crystal  space group  case  method  mean outward NN displacement Δr around the defect [angstrom]  max. displacement of host atoms [angstrom]
ordered PbHf0.5Ti0.5O3  No. 6  neutral O vacancy (next to 2 Hf), 30-atom host supercell  DFT (PBE)  0.046  0.138